Crystal; Space group; System; Theory; Remark; Result; lab value
LiZr2S4; C2/m; -; PET-OMat-S (machine-learned potential); -; lowest Γ-point phonon frequency excluding acoustic modes (imaginary reported as negative) 106.8 cm-1; -
EuMnCoAs2; #119; +1.2% uniaxial strain along [110]; PBEsol; -; "lattice constant a 3.952 Å; c 10.44 Å; ρ 8.465 g/cm3; mean NN distance 2.465 Å; distance from europium to the closest atom in its first coordination shell 3.126 Å; maximum distance from Eu to its first-shell neighbors 3.274 Å"; -
zinc-blende CdTe; -; -1% biaxial strain in the (110) plane; PBEsol; -; calculated electronic band gap 0.63 eV; unstrained CdTe (zinc blende, F-43m): band gap = 1.5 eV
Ga5P2As2Sb; #160; +3% biaxial strain in the (0001) plane; GFN1-xTB (tight binding); -; "E_strained − E_unstrained 15.98 meV atom⁻¹; mean in-plane normal stress in the tension-positive convention 3.323 GPa"; -
Cr3MnGaAl; #99; -; PET-OMat-S (machine-learned potential); -; V/N 12.4 Å³/atom; -
SrAl6HfO12; #5; +1.5% biaxial strain in the (001) plane, other dimensions held; PBE; doubtful; reciprocal of the direction-averaged inverse hole effective mass 3.617 m₀; -
TiCoGe; #189; -1.2% biaxial strain in the (11-20) plane; PBE; doubtful; ε_⊥ (normal to the (11-20) plane) 1.142 %; -
WMoS4; -; ultrathin sheet, +1% biaxial strain in its plane; PBE; -; conduction band minimum below the vacuum level 4.25 eV; -